Simulation summary

compound; space group; system; functional; remark; γ_surf [J m-2]
Ca2LaMoO5N; Cmc21; (010) surface; r2SCAN meta-GGA; -; 0.76
Ge1 La3 Se2; Immm, #71; (103) surface plane; r2SCAN meta-GGA; -; 0.62
Hf1 Lu1 N2; R3̄m, #166; (101̄4) surface plane; DFT (PBEsol); -; 1.53
HfTi2Mo3C6; R3m; (01-12) surface; r2SCAN meta-GGA; -; 2.74
BaSiO3; Pnma; (010) surface; r2SCAN meta-GGA; -; 0.78
Zr3Ta2N6; R-3m; (0001) surface; r2SCAN meta-GGA; -; 0.04
half-Heusler YPdSb; F-43m; (100) surface; r2SCAN+rVV10; -; 1.31
Cu1 Hg1 Sc1 Te4 Zn1; I4̄, #82; (001) surface plane; r2SCAN meta-GGA; -; 0.27
Ba2 C20 F3; Pmmm, #47; (001) surface plane; r2SCAN meta-GGA; -; 2.58
Al3 C3 Sc1; P6₃/mmc, #194; (0001) surface plane; r2SCAN+rVV10; -; 2.81
Se4 Si1 Sn2; P2₁2₁2₁, #19; (210) surface plane; r2SCAN+rVV10; -; 0.26
gamma''-NbNi₃; I4/mmm, #139; (112) surface plane, NSP calculation; r2SCAN meta-GGA; -; 2.41
Ta2 Ti1; P4₂/mnm, #136; (001) surface plane; r2SCAN meta-GGA; -; 2.45
Ga1 Mg2 Rh1; Fm3̄m, #225; (211) surface plane; r2SCAN+rVV10; -; 1.10
Hf2Zr5B4N4; R-3m; (01-15) surface; r2SCAN meta-GGA; -; 2.36
Cr1 N3 W2; Cmcm, #63; (011) surface plane; r2SCAN meta-GGA; -; 2.12
Be2 Co1 Cu1; P4/mmm, #123; (001) surface plane; r2SCAN meta-GGA; -; 2.48
C2 Na1 O6 Sc1; R3̄, #148; (0001) surface plane; r2SCAN meta-GGA; may be polar; 1.19
Ge1 Hf1 Te1; P4/nmm, #129; (001) surface plane; DFT (PBEsol); -; 0.27
B2 Ca3 N4; Pm3̄m, #221; (210) surface plane; r2SCAN+rVV10; perhaps lowered by a distortion; 1.42
Tl2GaAlTe4; I-42m; (321) surface; r2SCAN+rVV10; -; 0.38
BNT; I4mm, #107; (111) surface plane; r2SCAN meta-GGA; -; 1.01
stannous telluride; P6₃/mmc, #194; (101̄4) surface plane; r2SCAN+rVV10; -; 0.35
Ta3VP4; Pmm2; (013) surface; r2SCAN meta-GGA; -; 2.36